Computed values

We ran vdW-DF-C09 on the (11-20) surface plane of rhombohedral Ba2PI [R-3m] (4.7 Å thick layer) (remark: doubtful: it includes the strain energy of another functional's geometry) and found that its specific surface energy is 0.64 J/m^2. We ran PET-MAD-S 1.6 (machine-learned potential) on the (001) surface plane of orthorhombic Sr3AgIn [Cmcm] (11.3 Å thick layer) and found that its specific surface energy is 0.51 J/m^2.